DFT results

one-shot HSE06 on r2SCAN+rVV10 orbitals and geometries run on free-standing (001) slab of tetragonal (P42/nmc) Hf₀.₅Zr₀.₅O₂ with 6 cation layers, orientation given in the axes of a 3.6 × 3.6 × 5.2 Å cell, Hf planes alternating with Zr planes, 2 HF per surface, in-plane cell area 26 Å² (remark: not checked against measurements; it may have no barrier to the lower form; sensitive to the arrangement of H; only metastable) finished: ionization potential change ΔI compared with the bare slab (bulk valence band top to vacuum level, both faces averaged) = -0.19 eV
one-shot HSE06 on r2SCAN+rVV10 orbitals and geometries run on a free-standing (001) film of 6 cation layers cut from monoclinic (P21/c) HfO2, with 2 H2O taken up on each face per 26 Å² cell (remark: not checked against measurements; sensitive to the arrangement of H) finished: ionization potential change ΔI compared with the bare slab (bulk valence band top to vacuum level, both faces averaged) = -1.50 eV
one-shot HSE06 on r2SCAN+rVV10 orbitals and geometries run on isolated slab with 5 metal-atom layers built from bulk P21/c ZrO₂ in the (1̄11) orientation, H₂O coverage of 2 per 44 Å² on each side (remark: not checked against measurements; sensitive to the arrangement of H) finished: ionization potential change ΔI compared with the bare slab (bulk valence band top to vacuum level, both faces averaged) = -0.54 eV